GaSb3STe5 in R3m, #160, at 1 GPa | rVV10 | density of states within about 0.2 eV of the Fermi level: 0.159 states/eV per atom
Nb5Ni in Cmmm, #65, at 10 GPa | GGA-PBEsol | density of states within about 0.2 eV of the Fermi level: 0.932 states/eV per atom
YTiO in P4/nmm, #129, with the lattice vectors of ScTiO | PBEsol+SOC | density of states within about 0.2 eV of the Fermi level: 0.854 states/eV per atom
WO2 in Fm-3m, +1% biaxial strain in the (001) plane, other dimensions held | LDA | density of states within about 0.2 eV of the Fermi level: 1.397 states/eV per atom | mean Fermi velocity: 2.100 10⁵ m/s | energy relative to the unstrained cell: 3.900 meV/atom | mean in-plane stress, positive in tension: 7.033 GPa
Mg3PtAu2 in P4/mmm | HISS | density of states within about 0.2 eV of the Fermi level: 0.247 states/eV per atom
Au3SnSb2 in I4/mmm, #139 | HSE | density of states within about 0.2 eV of the Fermi level: 0.335 states/eV per atom
Cu2HgSnSTe3 in Cm, #8 | r²SCAN+SOC | density of states within about 0.2 eV of the Fermi level: 0.048 states/eV per atom
TaV3Ga2C2 in P3m1 | LDA | density of states within about 0.2 eV of the Fermi level: 0.536 states/eV per atom
LaNi2Ga2 in I4/mmm, on the lattice of LaAg2Ga2 | HSE | density of states within about 0.2 eV of the Fermi level: 0.597 states/eV per atom
LaScGa2 in P4/mmm, #123, -0.5% [001] uniaxial strain | r²SCAN+SOC | density of states within about 0.2 eV of the Fermi level: 0.562 states/eV per atom | mean Fermi velocity: 4.098 10⁵ m/s | energy relative to the unstrained cell: 0.185 meV/atom | uniaxial stress, positive in tension: -0.453 GPa
Sc4Nb3Se in Cmmm, #65 | GGA-PBEsol | density of states within about 0.2 eV of the Fermi level: 0.958 states/eV per atom
MoPt2 in Immm, -1% uniaxial strain along [100] | PBEsol+SOC | density of states within about 0.2 eV of the Fermi level: 0.628 states/eV per atom | mean Fermi velocity: 4.918 10⁵ m/s
ScNiAl2 in Cmcm, #63 | GGA-PBEsol | density of states within about 0.2 eV of the Fermi level: 0.432 states/eV per atom | shear modulus (Hill average): 68.67 GPa | Young's modulus (Hill average): 171.3 GPa | Poisson's ratio (Hill average): 0.248 | longitudinal speed of sound in a polycrystal: 6.983 km/s | transverse speed of sound in a polycrystal: 4.045 km/s
MgLa2Al in P4/mmm | HISS | density of states within about 0.2 eV of the Fermi level: 0.677 states/eV per atom | mean Fermi velocity: 2.848 10⁵ m/s
Rh4CuAl5 in P-6m2, #187, with the lattice vectors of Ag4CuAl5 | r²SCAN | density of states within about 0.2 eV of the Fermi level: 0.628 states/eV per atom
Tl2AlGaS4 in I-42m | r²SCAN+SOC | density of states within about 0.2 eV of the Fermi level: 0.096 states/eV per atom